3R-MoS<sub>2</sub> (R3m), +2% uniaxial strain along [1-100] / LDA+SOC / E<sub>strained</sub> − E<sub>unstrained</sub> 4.533 meV atom⁻¹ / uniaxial stress (+ tensile, − compressive) 4.254 GPa